CaPd2As2P2 (space group #71)
functional: r²SCAN
N(E) within ~0.4 eV of EF: 0.215 states/eV per atom
highest zone-center phonon frequency of the computed cell: 436.2 cm^-1

Fe2Rh6Al3Ga (space group #107)
functional: GGA-PBEsol
N(E) within ~0.4 eV of EF: 0.533 states/eV per atom
near-EF spin polarization: -52.23 %
G_VRH: 96.42 GPa
modulus of elasticity (Hill average): 251.9 GPa
highest zone-center phonon frequency of the computed cell: 367.0 cm^-1
largest on-site spin moment: 3.191 μB